{"compound": "CsTlF₂", "space_group": "C2/m, monoclinic", "system": "(001) facet, thickness t = 16.2 Å", "method": "DFT (LDA)", "calculated E_g (direct) [eV]": 3.618}
{"compound": "TaWGe2Si2", "space_group": "P4/mmm", "system": "(110) surface, 9.3 Å film", "method": "SevenNet-l3i5 (machine-learned potential)", "surface energy γ [J m⁻²]": 1.25}
{"compound": "Sc₈Te", "space_group": "P6̄2m, hexagonal", "system": "(101̄0) facet, thickness t = 14.5 Å", "method": "DFT (PBEsol)", "density of states within about 0.2 eV of the Fermi energy [states/eV per atom]": 1.457}
{"compound": "Ga3AlN2P2", "space_group": "P1", "system": "neutral N vacancy (site 3 of 4), 32-atom cell", "method": "DFT (r2SCAN)", "mean outward relaxation of the nearest neighbours around the defect [angstrom]": 0.009, "maximum change in position of a host atom [angstrom]": 0.373}